r2SCAN+SOC run on ScPt7 (Fm-3m), neutral Sc-on-Pt antisite (ScPt) (next to 12 Pt), 32-atom cell, Sc-rich finished: defect formation enthalpy ΔHf = -4.7 eV
hybrid DFT (HSE06) run on WMo2VTe8 (P3m1), neutral interstitial Te (Te_i), 36-atom cell, from the pure elements (remark: doubtful: it includes the strain energy of another functional's geometry) finished: defect formation enthalpy ΔHf = 1.8 eV